Calculated properties

According to r²SCAN+rVV10, a slab model of the orthorhombic Pca21 HfO2 (101) surface (free-standing, 8 cation layers) (bulk polarization along c, 1×2 supercell, F⁻ bound to the positive termination and F in place of O on the negative one, 1 of each per 73 Å² cell) (remark: not checked against measurements) has a mean cation–F bond length for 2-coordinate F on the positively polarized surface of 2.20 Å, an average Bader charge of 2-fold coordinated F on the positive polar surface of -0.76 e, a mean cation–O bond length for 2-coordinate O on the positively polarized surface of 1.99 Å, an average Bader charge of 2-fold coordinated O on the positive polar surface of -1.25 e, a mean cation–O bond length for 3-coordinate O on the positively polarized surface of 2.12 Å and an average Bader charge of 3-fold coordinated O on the positive polar surface of -1.32 e. According to r²SCAN+rVV10, a t-ZrO2 (110) slab in vacuum (P42/nmc, 6 cation layers) (indices based on a 3.6 × 3.6 × 5.2 Å unit cell, F substituted for 2 O per 26 Å² on each face, 2 F per O removed) (remark: not checked against measurements; it may have no barrier to the lower form; only metastable) has an average metal–fluorine bond distance for F bonded to 2 cations on the side with the higher vacuum level of 2.12 Å, a mean Bader charge on F atoms coordinated to 2 cations on the higher-vacuum-level face of -0.75 e, an average metal–oxygen bond distance for O bonded to 3 cations on the side with the higher vacuum level of 2.12 Å and a mean Bader charge on O atoms coordinated to 3 cations on the higher-vacuum-level face of -1.33 e.